With ωB97M-V//r2SCAN+rVV10, we obtain for EtOH adsorbed on β-Si3N4(0001) with 6.0 NH2 and 6.0 NH per nm² (0.67 intact molecules per nm²) (remark: not checked against measurements) an adsorption energy (negative if bound) of -0.54 eV.
With HSE06, we obtain for carbon substituted for silicon near the interface of SiO2 with the (1-100) face of 4H-SiC (on the 4H-SiC side, 2.0 Å from interface 1, site with 4 C nearest neighbors) (remark: one site in one model; this method missed its lab check) an isotropic C-13 hyperfine coupling of the atom with the most spin (charge state +1) of 156.5 MHz.
With ωB97M-V//ωB97X-D3(BJ), we obtain for gaseous VO(OMe)3 (name: trimethoxooxovanadium) a O 2p share of the orbital emptied by vertical ionization of 80 %, a H 1s share of the orbital emptied by vertical ionization of 13 %, a C 2p share of the orbital emptied by vertical ionization of 6 % and a root-mean-square radius of the orbital emptied by vertical ionization of 2.3 Å.
With RPBE-D3(0) on r2SCAN+rVV10 geometries, we obtain for an individual N2 molecule on an unsupported graphene monolayer containing a single-ring six-vacancy cluster with 6 O_C substitutions on its rim (remark: r2SCAN+rVV10 missed its lab check on the few such cases measured; partly strain, at r2SCAN+rVV10's lattice constant) an energy relative to the free gas (at the transition state for passing through) of 0.239 eV and a barrier to pass through the sheet from its physisorption well of 0.367 eV.
With ωB97M-V//ωB97X-D3(BJ), we obtain for an intermediate of the gas-phase ligand exchange Ti(CH3CH(CH3)O)4 + AlH3 → TiH(CH3CH(CH3)O)3 + AlH2(CH3CH(CH3)O) (singlet, with both the old and the new bonds) (remark: not checked against measurements) an enthalpy at 298 K relative to the separated reactants of -144.0 kJ/mol.
With optB88-vdW//rev-vdW-DF2, we obtain for CH2 adsorbed on Al-terminated theta-CuAl2(001) (remark: the same calculation in rev-vdW-DF2 missed its lab check) a formation energy (against CH4(g) and H2(g)) of 0.20 eV.
Calculations on an isolated neutral Pd–Ir atom pair (lowest electronic state found, unrestricted calculation) with scalar-relativistic r2SCAN yield a net number of unpaired spins (1.5 Å apart) of 3, a net number of unpaired spins (1.6 Å apart) of 3, a net number of unpaired spins (1.8 Å apart) of 3, a net number of unpaired spins (2 Å apart) of 3 and a net number of unpaired spins (2.2 Å apart) of 3.
Calculations on an O atom (neighbours Ga at 1.81 Å (which has 4 O), In at 2.12 Å (6 O), In at 2.32 Å (6 O)) in InGaZnO4 (amorphous) (defect-free, melt-quenched sample 5, broadened by 1 eV, energy scale aligned to the experimental peak of ZnO) with LAK with a full core hole on r2SCAN geometries (remark: such values missed their lab check; a learned potential made the glass) yield an onset of the O K-edge absorption (where the cross-section reaches 0.25 Mb) of 531.44 eV, a centroid of the O K-edge absorption (over 528 to 548 eV) of 538.58 eV, a peak energy of the O K-edge absorption (1st of 4 peaks) of 533.4 eV, a peak energy of the O K-edge absorption (2nd of 4 peaks) of 537.9 eV, a peak energy of the O K-edge absorption (3rd of 4 peaks) of 542.9 eV and a peak energy of the O K-edge absorption (4th of 4 peaks) of 545.1 eV.
With DLPNO-CCSD(T)/CBS//B3LYP-D4 plus ωB97M-V/SMD solvation, we obtain for the Si–Cl cleavage reaction of SiCl2(OH)-Cl with HF2⁻ in water (associative attack at 1 molar etchant, with 3 more water molecules included explicitly) (remark: this method missed its lab check; the change with temperature is unreliable) a log10 of the Eyring rate per bond in s⁻¹ (80 °C, 1 mol/L of etchant) of 6.0.
With r²SCAN, we obtain for Al-doped InGaZnO4 (R3m, 6.25% of Ga sites, 7.7×10²⁰ cm⁻³) (ordered uncharged dopants in a crystal with separate gallium and zinc layers, r2SCAN-optimized lattice of the undoped material, spin-orbit effects ignored) (remark: the same calculation in HSE06 missed its lab check) a computed change in the band gap on doping (between the host-like band edges) of 0.032 eV.
With harmonic transition-state theory on r2SCAN+rVV10//rev-vdW-DF2, we obtain for the reaction Ru(acac)(CO)* → Ru(acac)* + CO* on Ru(10-11) (acac: acetylacetonate) (remark: the same calculation in rev-vdW-DF2 missed its lab check on barriers; close to its periodic image, so may depend on the cell's size) a log10 of the backward rate constant in s⁻¹ (300 °C, per site at unit coverages) of 9.0.
With optB88-vdW//rev-vdW-DF2, we obtain for SiH2F* → SiH2* + F* on W(110) (remark: the same calculation in rev-vdW-DF2 missed its lab check) an activation barrier from the adsorbed reactant of 0.66 eV.
With r2SCAN+rVV10, we obtain for the reaction GeH2(g) + Cl* → GeH2Cl* (insertion in a surface bond) at a surface Si atom on Cl-terminated Si(110) (lateral cell area of 1.25 nm²) (remark: includes the strain of a crowded layer) a zero-point correction to the activation barrier (from the adsorbed state) of 0.05 eV, a zero-point correction to the transition-state energy (relative to the separated reactants) of 0.12 eV, a zero-point correction to the adsorption energy before reaction of 0.07 eV and a zero-point correction to the reaction energy (from the separated reactants to the product) of 0.16 eV.
Calculations on the reaction PH3(g) + H* → PH2* + H2(g) (exchange with a surface group; the two bonds swap partners) at a surface Ge atom on hydrogen-terminated Ge(001)-2×1 surface (lateral cell area of 2.56 nm²) with r2SCAN+rVV10 yield a zero-point correction to the activation barrier (from the adsorbed state) of -0.09 eV, a zero-point correction to the transition-state energy (relative to the separated reactants) of -0.05 eV, a zero-point correction to the adsorption energy before reaction of 0.04 eV and a zero-point correction to the reaction energy (from the separated reactants to the separated products) of -0.09 eV.
Calculations on BHF* → BH* + F* on Mo(321) with optB88-vdW//rev-vdW-DF2 (remark: not checked against measurements) yield a reaction energy (each species adsorbed separately) of -0.85 eV.
Calculations on the 6-cation-layer free-standing (001) slab of C2/m θ-Al2O3 (indexed on a 11.8 × 2.9 × 5.6 Å cell, 2×1 cell, with 1 × (3 O replaced by 2 N) on each face per 34 Å² cell) with r2SCAN+rVV10 (remark: not checked against measurements) yield a mean cation Bader charge in cation layer 1 (counted from the surface, mean of both faces) of 2.46 e, a mean cation Bader charge in cation layer 2 (counted from the surface, mean of both faces) of 2.49 e and a mean cation Bader charge in cation layer 3 (counted from the surface, mean of both faces) of 2.50 e.